Computed values

| Formula | Space group | Case | Theory | Remark | Work function [eV] |
|---|---|---|---|---|---|
| V3Mo2Pd | P4/mmm | (110) surface, 8.7 Å film | DFT-PBEsol | - | 4.73 |
| MoVTe$_4$ | Cm, #8 | free-standing 2D crystal, 3 ML | mBEEF | doubtful | 5.08 |
| Sc2AuGa3 | P3m1 | (11-20) surface, 4.3 Å film | AM05 | - | 4.00 |
| Zr$_6$AlO | R-3, #148 | (11-20) surface plane, film 12.5 angstroms in thickness | r2SCAN+SOC | - | 3.59 |
| TaRh$_2$ | Cmmm, #65 | (100) surface plane, film 3.9 angstroms in thickness | DFT-PBEsol | - | 4.78 |
| Ti$_3$Nb$_2$C$_4$ | C2/m, #12 | (001) surface plane, film 19.6 angstroms in thickness | N12 | - | 3.08 |
| TaPtSe$_3$Te | Cm, #8 | free-standing 2D crystal, 3 ML | HSE06+D3(BJ) | doubtful | 4.28 |
| Ag$_2$Sn | I4/mmm, #139 | (100) surface plane, film 5.5 angstroms in thickness | DFT-PBEsol | - | 4.03 |
| HfN | - | thin (11-20)-oriented layer, thickness ≈ 8 Å, Mo substituted for the outermost Hf | DFT-HSE06 | - | 4.27 |
| K$_2$OsBr$_6$ | C2/m, #12 | (110) surface plane, film 5.9 angstroms in thickness | DFT-PBEsol | - | 5.17 |
| RhCo | P-3m1, #164 | (10-10) surface plane, film 9.0 angstroms in thickness | DFT (LDA) | - | 4.78 |
| MgLaSn | I4/mmm, #139 | (100) surface plane, film 9.1 angstroms in thickness | DFT-HSE06 | - | 3.44 |
| TcP$_3$ | Pnma, #62 | (010) surface plane, film 7.7 angstroms in thickness | DFT-r2SCAN | - | 4.69 |
| PdAuSn6Sb2 | - | (100) film, about 12 Å thick (on the ordered crystal's own axes), with Pb for the outermost Sn | BEEF-vdW | - | 3.93 |
| HfZrCTe | P-3m1, #164 | (11-20) surface plane, film 8.7 angstroms in thickness | DFT-r2SCAN | - | 3.99 |
| Ti$_3$MnPd$_4$ | P4/mmm, #123 | (110) surface plane, film 8.7 angstroms in thickness | DFT-HSE06 | - | 4.29 |